Computed values

LAK on r2SCAN geometries gives an O atom (bonded to 3 Ga; 2.32 Å from the defect) at interstitial H (charge -1; as H on metal; nearest metals Ga at 1.5 Å, Ga at 2.6 Å, Ga at 3.4 Å, Ga at 3.4 Å and Ga at 3.5 Å) in amorphous Ga2O3 (remark: such values missed their lab check; a learned potential made the glass; usually not the lowest form at this charge) a ¹⁷O quadrupole coupling constant (C_Q) of 6.40 MHz.
LAK on r2SCAN geometries gives an O atom (bonded to 1 In and 2 Zn at 1.84 to 2.05 Å) in amorphous In-Ga-Zn-O (In:Ga:Zn = 1:3:6) (no defects, quench #8) (remark: such values missed their lab check; a learned potential made the glass) a ¹⁷O quadrupole coupling constant (C_Q) of 4.67 MHz.
LAK on r2SCAN geometries predicts that an O atom (bonded to 1 In and 2 Ga at 1.85 to 2.13 Å) (the 3rd highest in coupling of 3 such) in amorphous ternary oxide containing indium and gallium in a mole ratio of 1 to 2 (no defects, quench #8) (remark: such values missed their lab check; a learned potential made the glass; the sign means little, as η is near 1) has a ¹⁷O quadrupole coupling constant (C_Q) of 4.35 MHz.
DFT (r2SCAN) predicts that an O atom (bonded to 1 Ga and 3 Zn; 3.82 Å from the defect) at an O vacancy (charge +2; the missing O was bonded to 1 Ga and 2 Zn; nearest metals Zn at 1.9 Å, Ga at 2.4 Å, Zn at 2.4 Å, Ga at 2.7 Å and Zn at 2.8 Å) in amorphous ternary oxide containing gallium and zinc in a mole ratio of 1 to 1 (remark: such values missed their lab check; a learned potential made the glass) has a ¹⁷O quadrupole coupling constant (C_Q) of -2.93 MHz and a η (EFG) of 0.48.
DFT (r2SCAN) gives an O atom (bonded to 2 Ga and 1 Zn; 2.97 Å from the defect) at interstitial H (charge -1; as H on metal; nearest metals In at 1.7 Å, Ga at 1.8 Å, Ga at 2.5 Å, Zn at 3.1 Å and Ga at 3.4 Å) in amorphous In-Ga-Zn-O (In:Ga:Zn = 1:2:1) (remark: such values missed their lab check; a learned potential made the glass; usually not the lowest form at this charge; includes a lasting rearrangement of the glass) a ¹⁷O quadrupole coupling constant (C_Q) of 6.56 MHz and a η (EFG) of 0.17.
DFT (r2SCAN) predicts that an O atom (bonded to 1 In and 3 Zn; 3.49 Å from the defect) (the lower in coupling of 2 such) at an O vacancy with one H 3.7 Å away (charge -1; as H on metal; the missing O was bonded to 2 In and 2 Zn; the metals nearest to the vacant site are Zn at 1.8 Å, In at 2.0 Å, Zn at 2.3 Å, In at 2.7 Å and In at 3.4 Å) in amorphous In-Ga-Zn-O (In:Ga:Zn = 5:1:6) (remark: such values missed their lab check; a learned potential made the glass; it may ionize in a larger cell; metals trap two of the electrons, and in HSE06 such forms are almost never as stable as charge +1) has a ¹⁷O quadrupole coupling constant (C_Q) of 1.41 MHz and a η (EFG) of 0.48.
DFT (r2SCAN) gives an O atom (bonded to 1 In, 2 Ga and 1 Zn; 3.02 Å from the defect) at an O vacancy (charge 0; the missing O was bonded to 1 In and 2 Ga; nearest metals In at 1.2 Å, Ga at 1.6 Å, Ga at 3.2 Å, Ga at 3.3 Å and Ga at 3.4 Å) in amorphous In-Ga-Zn-O (In:Ga:Zn = 1:4:1) (remark: such values missed their lab check; a learned potential made the glass; includes a lasting rearrangement of the glass) a ¹⁷O quadrupole coupling constant (C_Q) of -3.81 MHz and a η (EFG) of 0.47.
HSE06 on r2SCAN geometries gives an O atom (bonded to 4 In; 3.16 Å from the defect) at an O vacancy with one H 3.7 Å away (charge -1; as H on metal; the missing O was bonded to 1 In and 2 Zn; the metals nearest to the vacant site are Zn at 1.7 Å, In at 1.8 Å, Zn at 1.8 Å, Zn at 3.0 Å and In at 3.4 Å) in amorphous ternary oxide containing indium and zinc in a mole ratio of 2 to 1 (remark: such values missed their lab check; a learned potential made the glass; it may ionize in a larger cell; metals trap two of the electrons, and in HSE06 such forms are almost never as stable as charge +1) a ¹⁷O quadrupole coupling constant (C_Q) of 2.53 MHz.
DFT (r2SCAN) gives an O atom (bonded to 3 In and 1 Ga; 3.56 Å from the defect) at an O vacancy (charge 0; the missing O was bonded to 4 In; nearest metals In at 1.8 Å, In at 2.1 Å, In at 2.3 Å, In at 2.7 Å and Ga at 3.7 Å) in amorphous ternary oxide containing indium and gallium in a mole ratio of 2 to 1 (remark: such values missed their lab check; a learned potential made the glass) a ¹⁷O quadrupole coupling constant (C_Q) of -2.54 MHz and a η (EFG) of 0.28.
LAK on r2SCAN geometries predicts that an O atom (bonded to 3 Ga; 2.93 Å from the defect) at an O vacancy (charge 0; the missing O was bonded to 3 Ga and 1 Zn; nearest metals Ga at 1.6 Å, Ga at 1.8 Å, Ga at 2.1 Å, Zn at 2.7 Å and Ga at 3.5 Å) in amorphous ternary oxide containing gallium and zinc in a mole ratio of 5 to 1 (remark: such values missed their lab check; a learned potential made the glass) has a ¹⁷O quadrupole coupling constant (C_Q) of 5.43 MHz.
LAK on r2SCAN geometries predicts that an O atom (bonded to 4 Zn; 1.51 Å from the defect) at an O vacancy holding one H (charge +1; as H on metal; the missing O was bonded to 1 Ga and 3 Zn; nearest metals Zn at 1.9 Å, Ga at 2.0 Å, Zn at 2.0 Å, Zn at 2.4 Å and Zn at 3.1 Å) in amorphous ternary oxide containing gallium and zinc in a mole ratio of 1 to 5 (remark: such values missed their lab check; a learned potential made the glass) has a ¹⁷O quadrupole coupling constant (C_Q) of -2.23 MHz.
LAK on r2SCAN geometries predicts that an O atom (bonded to 2 In and 1 Zn; 2.95 Å from the defect) at interstitial H (charge -1; as H on metal; nearest metals Zn at 1.7 Å, In at 1.8 Å, Zn at 2.7 Å, Zn at 2.8 Å and Zn at 3.0 Å) in amorphous In-Ga-Zn-O (In:Ga:Zn = 2:1:3) (remark: such values missed their lab check; a learned potential made the glass; usually not the lowest form at this charge; includes a lasting rearrangement of the glass) has a ¹⁷O quadrupole coupling constant (C_Q) of 3.94 MHz.
LAK on r2SCAN geometries predicts that an O atom (bonded to 2 Ga and 1 Zn at 1.82 to 1.97 Å) in amorphous ternary oxide containing gallium and zinc in a mole ratio of 2 to 1 (no defects, quench #4) (remark: such values missed their lab check; a learned potential made the glass) has a ¹⁷O quadrupole coupling constant (C_Q) of 5.62 MHz.
HSE06 on r2SCAN geometries gives an O atom (bonded to 2 In and 1 Zn; 2.91 Å from the defect) at an O vacancy (charge +2; the missing O was bonded to 3 In and 1 Zn; nearest metals In at 2.2 Å, In at 2.4 Å, Zn at 2.7 Å, In at 2.7 Å and Zn at 2.9 Å) in amorphous In-Ga-Zn-O (In:Ga:Zn = 3:1:1) (remark: such values missed their lab check; a learned potential made the glass) a ¹⁷O quadrupole coupling constant (C_Q) of 5.63 MHz.
HSE06 on r2SCAN geometries gives an O atom (bonded to 3 In; to 3 In and 1 Zn without the defect; 3.12 Å from the defect) at an O vacancy (charge +2; the missing O was bonded to 3 In; nearest metals In at 2.2 Å, In at 2.4 Å, In at 2.7 Å, Zn at 2.9 Å and In at 3.4 Å) in amorphous ternary oxide containing indium and zinc in a mole ratio of 5 to 1 (remark: such values missed their lab check; a learned potential made the glass; the sign means little, as η is near 1) a ¹⁷O quadrupole coupling constant (C_Q) of -4.46 MHz.
HSE06 on r2SCAN geometries gives an O atom (bonded to 3 In and 1 Zn; 2.86 Å from the defect) at an O vacancy with one H 2.5 Å away (charge -1; as H on metal; the missing O was bonded to 2 In and 1 Ga; the metals nearest to the vacant site are In at 1.4 Å, Ga at 1.6 Å, In at 2.2 Å, In at 3.2 Å and In at 3.5 Å) in amorphous In-Ga-Zn-O (In:Ga:Zn = 10:1:1) (remark: such values missed their lab check; a learned potential made the glass; metals trap two of the electrons, and in HSE06 such forms are almost never as stable as charge +1) a ¹⁷O quadrupole coupling constant (C_Q) of -1.85 MHz.
DFT (r2SCAN) gives an O atom (bonded to 4 Zn; 3.97 Å from the defect) at an O vacancy (charge 0; the missing O was bonded to 4 Zn; nearest metals Zn at 1.7 Å, Zn at 1.8 Å, Zn at 2.0 Å, Zn at 3.1 Å and Zn at 3.3 Å) in amorphous Ga-Zn oxide (Ga:Zn = 1:2) (remark: such values missed their lab check; a learned potential made the glass) a ¹⁷O quadrupole coupling constant (C_Q) of -1.94 MHz and a η (EFG) of 0.47.
HSE06 on r2SCAN geometries predicts that an O atom (bonded to 2 In and 2 Zn; 3.95 Å from the defect) at interstitial H (charge -1; as a hydroxyl; nearest metals Zn at 2.3 Å, Zn at 2.4 Å, In at 2.4 Å, Zn at 2.5 Å and Ga at 3.3 Å) in amorphous In-Ga-Zn-O (In:Ga:Zn = 2:1:2) (remark: such values missed their lab check; a learned potential made the glass; it may ionize in a larger cell; metals trap two of the electrons, and in HSE06 such forms are almost never as stable as charge +1) has a ¹⁷O quadrupole coupling constant (C_Q) of -1.62 MHz.
LAK on r2SCAN geometries predicts that an O atom (bonded to 3 Ga and 1 Zn; 2.67 Å from the defect) at an O vacancy with one H 3.9 Å away (charge -1; as H on metal; the missing O was bonded to 1 Ga and 3 Zn; the metals nearest to the vacant site are Ga at 1.6 Å, Zn at 1.6 Å, Ga at 2.0 Å, Ga at 3.2 Å and Ga at 3.3 Å) in amorphous In-Ga-Zn-O (In:Ga:Zn = 1:3:2) (remark: such values missed their lab check; a learned potential made the glass; it may ionize in a larger cell; metals trap two of the electrons, and in HSE06 such forms are almost never as stable as charge +1) has a ¹⁷O quadrupole coupling constant (C_Q) of -2.18 MHz.
DFT (r2SCAN) predicts that an O atom (bonded to 1 In, 2 Ga and 1 Zn; 2.48 Å from the defect) at an O vacancy (charge +2; the missing O was bonded to 1 Ga and 2 Zn; nearest metals Zn at 2.1 Å, Ga at 2.1 Å, Zn at 2.9 Å, In at 2.9 Å and Ga at 3.1 Å) in a-InGaZnO4 model prepared by cooling at 3 K/ps (remark: such values missed their lab check; a learned potential made the glass; includes a lasting rearrangement of the glass) has a ¹⁷O quadrupole coupling constant (C_Q) of 3.75 MHz and a η (EFG) of 0.62.
LAK on r2SCAN geometries gives an O atom (bonded to 3 Ga; 3.19 Å from the defect) at an O vacancy (charge 0; the missing O was bonded to 3 Ga; nearest metals Ga at 1.5 Å, Ga at 1.7 Å, Ga at 1.9 Å, Ga at 3.6 Å and Ga at 3.6 Å) in amorphous ternary oxide containing indium and gallium in a mole ratio of 1 to 5 (remark: such values missed their lab check; a learned potential made the glass) a ¹⁷O quadrupole coupling constant (C_Q) of 5.70 MHz.
DFT (r2SCAN) gives an O atom (bonded to 1 In and 2 Zn; 2.53 Å from the defect) at an O vacancy with two H 4.1 and 4.2 Å away (charge 0; as two H on metals; the missing O was bonded to 4 In; the metals nearest to the vacant site are In at 2.3 Å, In at 2.6 Å, In at 2.6 Å, In at 2.8 Å and Zn at 3.0 Å) in amorphous In-Zn oxide (In:Zn = 1:2) (remark: such values missed their lab check; a learned potential made the glass) a ¹⁷O quadrupole coupling constant (C_Q) of 4.17 MHz and a η (EFG) of 0.47.
DFT (r2SCAN) predicts that an O atom (bonded to 1 In, 1 Ga and 1 Zn; 3.27 Å from the defect) at an O vacancy (charge +2; the missing O was bonded to 1 In and 3 Zn; nearest metals Zn at 1.8 Å, Zn at 2.0 Å, Zn at 2.2 Å, In at 2.4 Å and Ga at 3.5 Å) in amorphous In-Ga-Zn-O (In:Ga:Zn = 1:1:4) (remark: such values missed their lab check; a learned potential made the glass) has a ¹⁷O quadrupole coupling constant (C_Q) of 3.78 MHz and a η (EFG) of 0.11.
HSE06 on r2SCAN geometries gives an O atom (bonded to 2 In and 1 Ga; 3.81 Å from the defect) at interstitial H (charge -1; as a hydroxyl; nearest metals Ga at 2.4 Å, Ga at 2.5 Å, In at 2.6 Å, In at 2.7 Å and Zn at 3.2 Å) in amorphous In-Ga-Zn-O (In:Ga:Zn = 3:1:2) (remark: such values missed their lab check; a learned potential made the glass; it may ionize in a larger cell; metals trap two of the electrons, and in HSE06 such forms are almost never as stable as charge +1) a ¹⁷O quadrupole coupling constant (C_Q) of 4.36 MHz.
HSE06 on r2SCAN geometries gives an O atom (bonded to 2 In and 2 Zn; 3.28 Å from the defect) at an O vacancy with one H 2.9 Å away (charge -1; as H on metal; the missing O was bonded to 1 In and 2 Ga; the metals nearest to the vacant site are Ga at 1.4 Å, Ga at 1.6 Å, In at 2.2 Å, Ga at 2.8 Å and Ga at 3.5 Å) in amorphous In-Ga-Zn oxide (In:Ga:Zn = 2:3:1) (remark: such values missed their lab check; a learned potential made the glass; metals trap two of the electrons, and in HSE06 such forms are almost never as stable as charge +1) a ¹⁷O quadrupole coupling constant (C_Q) of 2.81 MHz.
r2SCAN with semicore states gives an O atom (bonded to 4 In at 2.10 to 2.27 Å) in a-In2O3 (no defects, quench #5) (remark: such values missed their lab check; a learned potential made the glass) a ¹⁷O quadrupole coupling constant (C_Q) of 2.83 MHz.
HSE06 on r2SCAN geometries gives an O atom (bonded to 3 In and 1 Zn; 3.46 Å from the defect) at an O vacancy (charge 0; the missing O was bonded to 1 In and 2 Zn; nearest metals In at 1.2 Å, Zn at 1.8 Å, Zn at 1.8 Å, In at 3.4 Å and Zn at 3.5 Å) in amorphous In-Zn oxide (In:Zn = 1:1) (remark: such values missed their lab check; a learned potential made the glass) a ¹⁷O quadrupole coupling constant (C_Q) of -2.76 MHz.